DFT results

Formula & Symmetry & Case & expt. & Functional & Result \\
\hline
Sr2BiNbO6 & P4/mmm & - & - & DFT (r2SCAN) & DOS within ~0.2 eV of EF 0.124 states/eV per atom \\
CSi7 & R3 & -0.8% biaxial strain in the (0001) plane & - & DFT (PBE) & atomic volume 16.0 Å^3/atom \\
TiNbO4 & Cmmm & +1% biaxial strain in the (001) plane & - & DFT (PBEsol) & longest Nb–X distance (X = first-shell neighbor) 2.034 angstrom; lattice strain Δd/d0 of the (001) planes -0.864 % \\
SrFe2P2 & I4/mmm & on the lattice of SrFe2As2 & - & DFT (PBEsol) & DOS within ~0.2 eV of EF 0.454 states/eV per atom; Drude plasma energy ħω_p averaged over directions 3.161 eV; ħω_p,ab 3.246 eV; c-axis unscreened plasma energy 2.983 eV; ⟨ρλ⟩ (orientational average) 20.30 10⁻¹⁶ Ω m²; product of resistivity and electron mean free path in the ab plane 20.18 10⁻¹⁶ Ω m² \\
ZrSn2S3Se3 & Cm & - & - & r2SCAN+rVV10 & atomic volume 24.9 Å^3/atom \\
WAsBr & - & sheet, +0.5% biaxial strain in its plane & - & DFT (r2SCAN) & average nearest-neighbor distance 2.586 angstrom; thickness between the outermost atoms 3.513 angstrom; shortest center-to-vertex distance in the W coordination polyhedron 2.568 angstrom; longest W–X distance (X = first-shell neighbor) 2.621 angstrom \\
NbW2PdSi5 & Cm & - & - & DFT (r2SCAN) & E_f -0.22 eV atom⁻¹ \\
LuAl3O6 & R3 & -0.8% uniaxial strain along [1-100] & - & DFT (PBE) & average Poisson strain 0.243 % \\
hexagonal La2O3 & - & at 9 GPa & La2O3 (C-form, Ia-3): optical gap 5.6 eV (film, onset of strong absorption, UV absorption edge) & PBE0@PBE & theoretical Eg (direct) 6.478 eV \\
zincblende PbS & - & - & PbS (Fm-3m): band gap 0.41 eV (direct) & r2SCAN0 & theoretical electronic band gap 2.02 eV \\
NiCu7In4 & P-3m1 & - & - & DFT (r2SCAN) & E_f 0.02 eV atom⁻¹ \\
Al2SiO5 & Pnma & on the lattice of Ga2SiO5 & - & DFT-LDA & reciprocal of the direction-averaged inverse hole effective mass 2.551 m0 \\